First-principles data

formula & space group & system & theory & remark & result & observed \\
\hline
V$_4$Co$_4$N & Imm2, orthorhombic & - & PBEsol & - & magnetization M 0.1 Bohr magnetons per atom & - \\
AuIn & P4/mmm, tetragonal & P4/mmm symmetry prior to optimization & PBEsol & - & electronic DOS in a window of about ±0.2 eV centered on the Fermi energy 0.282 states/eV per atom; average Fermi velocity 12.38 10⁵ m/s; Voigt–Reuss–Hill shear modulus 18.40 GPa; Young's modulus (Voigt–Reuss–Hill average) 52.14 GPa; C11 116.8 GPa; C12 97.22 GPa & - \\
anatase-type zirconium dioxide & I4$_1$/amd, tetragonal & [001] axis strained by +1%, remaining dimensions unchanged & PBEsol & - & static relative permittivity 16 & unstrained ZrO2 (phase not stated): static permittivity = 25 (approximate value) \\
ordered Sb$_2$Se$_{1.5}$Te$_{1.5}$ & - & two-dimensional crystal, ε = +2.25% along the shortest lattice translation, zero transverse strain & PBE & - & VBM depth below vacuum 5.3 eV & - \\
FePd$_6$Au & P4/mmm, tetragonal & - & MACE-MPA-0 (machine-learned potential) & - & C44 82.14 GPa; Poisson's ratio ν$_H$ in the Hill approximation 0.339; polycrystalline longitudinal elastic wave velocity v$_l$ 4.393 km s⁻¹; transverse elastic wave velocity in the polycrystal 2.167 km s⁻¹; Debye temperature derived from elastic moduli 291.1 K & - \\
GeHf$_2$O$_6$ & C222, orthorhombic & - & PBEsol & doubtful & m$_h$* (harmonic average over directions) 2.748 mₑ & - \\
Ta$_2$ReMoS$_8$ & Pmm2, orthorhombic & - & r²SCAN+D3(BJ) & - & calculated band gap E$_g$ 0.0 eV & - \\
ordered Hf$_{0.5}$Zr$_{0.5}$O$_2$ & P-4m2, tetragonal & ε$_{biax}$ = +3% in the (001) plane, all other strains zero & HSE06@PBE & - & calculated band gap E$_g$ 5.8 eV & - \\
YSc$_2$InN$_4$ & I4/mmm, tetragonal & under uniaxial strain of -2.4% in the [110] direction & LDA & doubtful & m$_h$* (harmonic average over directions) 0.431 mₑ & - \\
CsSnI$_2$Br & P4/mmm, tetragonal & +2.4% biaxial strain parallel to (001) & LDA & - & strain component in the direction normal to (001) -0.481 % & - \\
CuAu-ordered InGaP2 & P-4m2 & - & PET-OMat-S (machine-learned potential) & - & wavenumber of the lowest-lying optical phonon at the Brillouin zone centre (negative if imaginary) 76.85 cm^-1 & - \\
Mg2GeSiO6 & Cc & - & PBEsol & - & m$_h$* (harmonic average over directions) 2.304 mₑ & - \\
ordered Zr$_{0.5}$Ti$_{0.5}$O$_2$ & Pmn2$_1$, orthorhombic & shear strain of +4.5% between the [100] and [010] directions & PET-OMat-S (machine-learned potential) & - & energy difference ΔE with respect to the unstrained lattice 2.170 meV per atom; shear stress 0.817 GPa & - \\
Ge$_4$Si$_5$C$_5$ & Cm, monoclinic & - & LDA & - & electronic DOS in a window of about ±0.4 eV centered on the Fermi energy 0.104 states/eV per atom & - \\
TaMoS$_2$Se$_2$ & P3m1, trigonal & - & optB88-vdW & doubtful: it includes the strain energy of another functional's geometry & formation energy from the elements -0.9 eV atom⁻¹ & - \\
CaMg$_4$Y & P-6m2, hexagonal & - & PET-OMat-S (machine-learned potential) & - & K$_0$ 36 GPa & - \\
BST50 (BaSrTi$_2$O$_6$) & R3m, rhombohedral & +2% biaxial strain parallel to (0001) & PBEsol & - & wavenumber of the lowest-lying optical phonon at the Brillouin zone centre (negative if imaginary) 76.95 cm^-1; mean electronic dielectric constant ε$_∞$ 5.976; mean long-wavelength refractive index 2.445; birefringence n$_∥$ − n$_⊥$ relative to the optic axis -0.105 & Ba0.5Sr0.5TiO3 (alloy, Pm-3m): electronic permittivity = 5.37 (298 K, square of refractive index, film deposited at 0% OMR, refractive index squared); Ba0.5Sr0.5TiO3 (alloy, cubic perovskite, Pm-3m): refractive index = 2.19 (at 850 nm, 298 K, average over 800-900 nm, polycrystalline PLD film on quartz, transmittance) \\
Sr2TiPbO6 & P4/mmm & - & PBE & - & theoretical density 6.263 g/cc; mean NN distance 2.162 Å; a-axis length 4.125 Å; lattice parameter c 8.200 Å; average Sr-site bond length (12 nearest neighbors) 2.913 Å & - \\
Ga$_5$N$_2$P$_2$As & R3m, rhombohedral & under uniaxial strain of +1% in the [0001] direction & PET-MAD-S 1.6 (machine-learned potential) & - & V/N 17 Å³/atom & - \\
SnWO$_5$ & Cm, monoclinic & +0.75% biaxial strain parallel to (001) & PBEsol & - & calculated band gap E$_g$ 2.1 eV & - \\
CuScPCl & R3m & - & r²SCAN+D3(BJ)-ATM & - & average Fermi velocity 2.967 10⁵ m/s; spin polarization near the Fermi level 64.12 %; highest spin moment of any atom 0.190 μ_B & - \\
Co$_3$Ni$_3$Cd$_2$N$_2$ & Pmmm, orthorhombic & - & PET-OMat-S (machine-learned potential) & - & formation energy from the elements 0.0 eV atom⁻¹ & - \\
Hf3Al3C5 & P63/mmc & - & PBEsol & - & theoretical density 8.647 g/cc; mean NN distance 2.126 Å; a-axis length 3.314 Å; lattice parameter c 27.32 Å; average Hf-site bond length (6 nearest neighbors) 2.353 Å & - \\
In$_4$P$_2$AsSb & P-42m, tetragonal & - & SevenNet-0 (machine-learned potential) & - & V/N 30 Å³/atom & - \\